Computed values

Pd3In (Pm-3m, #221), Be atom occupying an In lattice site, 1 out of 8 by PBEsol -> ΔE_sub 1.46 eV
(110)-oriented Hf4CN3 surface (P4/mmm, #123), 4.5 Å slab by SevenNet-0 (machine-learned potential) -> E_surf 1.27 J/m²
CaPt3Ga2 (P6/mmm, #191) by r²SCAN+SOC (remark: doubtful) -> N(E) within ~0.4 eV of EF 0.249 states/eV per atom
SrMgAg5, (100) film, around 7 angstroms thick, outermost silver swapped out for copper by PBEsol -> average distance from each atom to its closest neighbor 2.629 Å, vertical distance between the top and bottom atoms 5.513 Å, minimum distance d_min from a substitution site to any atom in the rest of the slab 2.525 Å
K2Se5 (dipotassium pentaselenide) (C2/m, #12), (010)-oriented surface, 12.4 Å slab by TM (remark: doubtful: it includes the strain energy of another functional's geometry) -> E_surf 0.32 J/m²
titanite-type CaGe2O5 (C2/c, #15), Au atom occupying a Ge lattice site (4-fold site), 1 out of 8 by r2SCAN -> computed energy separation between the highest filled and lowest empty states 0.439 eV
AgCrTiS4 (I2_12_12_1, #24), Sb atom occupying a Ti lattice site, 1 out of 4 by r2SCAN -> maximum local spin moment 2.841 Bohr magnetons
(11-20)-oriented K2PbSnAs2 surface (P3m1, #156), 4.2 Å slab by rev-vdW-DF2 -> electron affinity χ 2.69 eV
(010)-oriented Sr2PdGe2 surface (C2/m, #12), 8.8 Å slab by LDA -> N(E) within ~0.2 eV of EF 0.447 states/eV per atom
(100)-oriented Ta3NbV surface (C2/m, #12), 19.8 Å slab by LDA (remark: doubtful: it includes the strain energy of another functional's geometry) -> E_surf 3.07 J/m²
(010)-oriented Ag3Zn3Al2 surface (C2/m, #12), 6.9 Å slab by HSE06 -> N(E) within ~0.2 eV of EF 0.284 states/eV per atom
ScTiIr (Pnma), (010) surface, 8.6 Å film by r²SCAN+SOC -> computed band gap 0.00 eV
Au4In2Sb (P21/m), neutral In-on-Au antisite (10-fold site), 28-atom cell by r2SCAN -> average outward breathing displacement of the defect's nearest neighbours 0.065 Å, greatest distance moved by any host atom 0.293 Å
La2RuFeSi4 (Amm2, #38), neutral vacant Ru site, relative to the pure elements, supercell of 32 atoms by OFR2 (remark: doubtful: it includes the strain energy of another functional's geometry) -> energy of formation 1.96 eV
Cu2GeSTe2 (Cm, #8) by r2SCAN -> volume 23.8 A^3/atom
Rb2SnBr2Cl4 (I4/mmm) by HSE06 -> volume 32.5 A^3/atom
MgFe4Sn6 (I-42m), (001) surface, 9.5 Å film by PBEsol -> N(E) within ~0.2 eV of EF 0.807 states/eV per atom, maximum local spin moment 2.092 Bohr magnetons
NiSe (nickel monoselenide) (P4_2/mnm, #136), (100)-oriented surface, 9.6 Å slab by PBEsol -> E_surf 0.47 J/m²
TaSnS4 (P2_1/m, #11) by PBEsol -> N(E) within ~0.4 eV of EF 0.264 states/eV per atom
MgLa2ZrO6 (P2_1/c, #14) by PBEsol (remark: doubtful) -> hole effective mass mh* harmonically averaged over directions 1.762 m_0
La4Si2Sb (I-42d), Cu substituting for Si, 1 in 8 by TM (remark: doubtful: it includes the strain energy of another functional's geometry) -> ΔE_sub 1.98 eV
SrGeP2O8 (C2/m), Sn substituting for P, 1 in 8 by HLE16 -> total magnetic moment per cell 0.998 Bohr magnetons, maximum local spin moment 0.785 Bohr magnetons
ZnMn2SnO6 (R3, #146), P atom occupying an O lattice site (3-fold site), 1 out of 24 by LDA -> total magnetic moment per cell 31 Bohr magnetons, maximum local spin moment 4.473 Bohr magnetons
LiBaP (P-6m2, #187), neutral vacant Li site, relative to the pure elements, supercell of 54 atoms by r²SCAN+D4 -> energy of formation 1.82 eV
Sc2IrPd3Si4 (C222, #21), Ni atom occupying a Pd lattice site (4-fold site), 1 out of 9 by PET-OMat-S (machine-learned potential) -> ΔE_sub 0.00 eV
(010)-oriented TaWMo2 surface (Immm, #71), 6.7 Å slab by r2SCAN -> E_surf 3.24 J/m²
(001)-oriented Fe5Co6Si surface (Immm, #71), 11.8 Å slab by HSE12s -> net spin moment 2.18 μ_B/atom
BaSr8Ca4, (100) film, ~7 Å thick, indexed on the ordered crystal's axes, outermost Ca replaced by Na by HISS (remark: doubtful) -> N(E) within ~0.2 eV of EF 0.903 states/eV per atom
LaTi2AlO6 (Pmc2_1, #26), neutral vacant O site (site 3 of 4), relative to the pure elements, supercell of 40 atoms by PBEsol -> energy of formation 6.16 eV
(110)-oriented Rh5Pt surface (P4/mmm, #123), 5.7 Å slab by vdW-DF-cx -> workfunction 4.97 eV
RuCoNi2 (R-3m), (10-10) surface, 5.1 Å film by r2SCAN -> N(E) within ~0.2 eV of EF 1.257 states/eV per atom, DOS spin polarization near EF -36.43 %, maximum local spin moment 2.086 Bohr magnetons
Ti4CuBi2 (I4/mcm, #140) by r2SCAN -> volume 19.5 A^3/atom